First-principles data

Calculations on Lu,Nb-codoped polar orthorhombic ZrO<sub>2</sub> (Pca2₁) with 3.12% Lu and 3.12% Nb on the cation sites (zero stress, one Zr<sub>30</sub>LuNbO<sub>64</sub> special quasirandom structure (SQS)) with HSE06 (remark: not checked against measurements) yield a calculated band gap (counting any defect levels) of 4.77 eV.
With transition-state theory on r2SCAN+rVV10, we obtain for trimethylaluminium adsorbed on amorphous HfO2 with 6.7 OH per nm² (1.19 nm² cell, gas at 10 Pa) (remark: not checked against measurements; one patch of a glass that a learned potential made) a log10 of the equilibrium fractional coverage by the intact molecule, ignoring reactions (250 °C) of -0.1.
With r2SCAN+rVV10//rev-vdW-DF2, we obtain for the reaction Ti(NH3)F3* → Ti(NH2)F3* + H* on N/Ti-terminated TiN(100) (remark: the same calculation in rev-vdW-DF2 missed its lab check) an activation barrier from the adsorbed reactant of 0.49 eV.
With transition-state theory on RPBE//r2SCAN+rVV10, we obtain for the etch step (*CH2)SiF2(CH3) + HF(g) → *CH3 + SiF3(CH3)(g) (HF breaking the last Si-C back bond) on (101)-oriented α-cristobalite SiO<sub>2</sub> with 4.9 single surface silanol groups per square nanometer (1.63 nm² surface cell) (remark: r2SCAN+rVV10 missed its lab check on barriers) a log10 of the rate of crossing the barrier in s⁻¹ (from the gas at 1 Torr, per free site, 25 °C) of -24.4, a log10 of the rate of crossing the barrier in s⁻¹ (from the gas at 1 Torr, per free site, 250 °C) of -12.8, a log10 of the rate of crossing the barrier in s⁻¹ (from the gas at 1 Torr, per free site, 600 °C) of -6.5, a log10 of the rate constant of crossing the barrier in s⁻¹ (from the adsorbed state, 25 °C) of -19.1, a log10 of the rate constant of crossing the barrier in s⁻¹ (from the adsorbed state, 250 °C) of -5.6 and a log10 of the rate constant of crossing the barrier in s⁻¹ (from the adsorbed state, 600 °C) of 1.7.
With r2SCAN + Landauer transport, we obtain for the Σ11 (113)[1-10] symmetric tilt grain boundary in bcc Mo (remark: this method missed its lab check; may not be converged) a specific resistance of 0.856 fΩ m², a mean electron reflection probability of 51.1 % and a Landauer conductance per area of 0.5968 ×10¹⁵ S/m².
Calculations on an O atom (neighbours Ga at 1.81 Å (which has 4 O), Zn at 1.89 Å (3 O), In at 2.08 Å (5 O)) in reduced-density amorphous InGaZnO<sub>4</sub> (ρ = 5.24 g cm⁻³) (quenched, defect-free, sample ID 4) with LAK ΔSCF on r2SCAN geometries (remark: not checked against measurements; a learned potential made the glass) yield a core-level O 1s binding-energy shift (relative to its element's mean in the defect-free film) of 0.64 eV.
Calculations on an isolated pair of neutral Ar and Se atoms (lowest electronic state found, relative to the separate atoms) with scalar-relativistic MP2 (remark: not checked against measurements) yield an interaction energy (1.5 Å apart) of 13.93 eV, an interaction energy (1.6 Å apart) of 9.225 eV, an interaction energy (1.8 Å apart) of 4.265 eV, an interaction energy (2 Å apart) of 2.285 eV, an interaction energy (2.2 Å apart) of 1.570 eV and an interaction energy (2.4 Å apart) of 1.112 eV.
With r2SCAN+rVV10, we obtain for Ta(NMe2)5 adsorbed on a free monolayer of MoS2 (molecularly adsorbed at 0.72 per nm²) a shortest nonbonded distance from adsorbate H to surface S of 2.81 Å, a largest change in Ta-N bond length on adsorption of -0.065 Å and a largest change in C-N bond length on adsorption of 0.010 Å.
Calculations on the gas-phase reaction ZnMe(tBu) → ZnMe + tBu with a collision-limit estimate on r2SCAN-D4//PBE0-D3(BJ) (remark: not checked against measurements) yield a log10 of an upper bound on the high-pressure rate constant in s⁻¹ (200 °C) of -5.3, a log10 of an upper bound on the high-pressure rate constant in s⁻¹ (300 °C) of -1.0 and a log10 of an upper bound on the high-pressure rate constant in s⁻¹ (400 °C) of 1.9.
With r2SCAN+rVV10//rev-vdW-DF2, we obtain for Ta(CO)(ads) on TaSi<sub>2</sub>(10-12) with Si termination (remark: the same calculation in rev-vdW-DF2 missed its lab check; the surface itself rearranges) a formation energy (against Ta(s), CH4(g), H2O(g) and H2(g)) of 1.39 eV.
With HSE06-D3(BJ)//r2SCAN+rVV10, we obtain for the reaction Al(Me2amd)3* → Al vacancy + Al(Me2amd)3(g) (Me2amd = N,N'-dimethylacetamidinate) at a top Al atom (originally bonded to 2 O and 2 F) on amorphous Al<sub>2</sub>O<sub>3</sub> (7.2 F nm⁻²) (1.11 nm² surface cell) (remark: not checked against measurements; crowded by its periodic images; one patch of a glass that a learned potential made; the surface is metastable, as it has a lower form) a desorption energy of the etch product of 3.19 eV.
With CCSD(T)//ωB97X-D3(BJ), we obtain for the dissociation of an isolated SnFCl<sub>3</sub> molecule into SnFCl<sub>2</sub> and Cl⁻ upon capture of a free electron (remark: not checked against measurements) a thermochemical threshold energy at 0 K of 0.09 eV.
Calculations on the reaction Cl* + H* → HCl(g) (recombinative desorption) at neighbouring atoms of two dimers in one row (Si-Cl and Si-H) on Si(001)-(2×1) with H on the surrounding sites and one P atom in the nearest non-bonded equivalent top-layer site (H-free P, 2.36 nm² cell) with r2SCAN+rVV10 (remark: not checked against measurements) yield a reaction energy (to the separated products) of 3.14 eV, a reaction energy (to the adsorbed products, before desorption) of 2.94 eV and a desorption energy of the gaseous product of 0.20 eV.
Calculations on In_3 cluster on the bare (0001) surface of θ-TaN with Ta as the outermost layer (most stable cluster geometry obtained, surface reaction not included) with PBEsol (remark: the same calculation in r2SCAN+rVV10 missed its lab check) yield a binding energy per atom against isolated adatoms (positive if bound) of 0.31 eV, an energy to detach one atom as an isolated adatom of 0.58 eV and a binding energy per atom against free atoms (positive if bound) of 3.64 eV.
Calculations on the initial uptake of tricarbonyl(trimethylenemethane)ruthenium after the inhibitor aniline (100 Pa; a layer with a one-molecule gap in each cell wherever it stays) on bare Ru(0001) compared with AlN(0001) (0.75 ML NH<sub>2</sub> and 0.25 ML NH<sub>3</sub> on the top-layer Al sites) (precursor supplied at 10 Pa) with transition-state theory on rev-vdW-DF2//r2SCAN+rVV10 (no better than guessing on published processes) (remark: this method missed its lab check on sticking probabilities; first steps on ideal surfaces, not a film's selectivity; this approach missed its lab check on selectivity; uptake on AlN may be too low; uptake on Ru(0001) may be too high) yield a log10 of the uptake rate on Ru(0001) over that on AlN (150 °C) of 20.4, a log10 of the uptake rate on Ru(0001) over that on AlN (250 °C) of 17.3 and a log10 of the uptake rate on Ru(0001) over that on AlN (350 °C) of 15.1.
Calculations on the reaction Ru(C2H5)Cp(CO)2* + O* → Ru(C2H4)Cp(CO)2* + OH* on Ru(0001) with rev-vdW-DF2 yield a C-H distance in the transition state (breaking bond) of 1.46 Å, a H-O distance in the transition state (forming bond) of 1.21 Å, a magnitude of the transition state's imaginary frequency (rigid slab) of 1302 cm-1, a net Bader charge on the adsorbate in the transition state of -1.57 e and a zero-point correction to the forward barrier of -0.19 eV.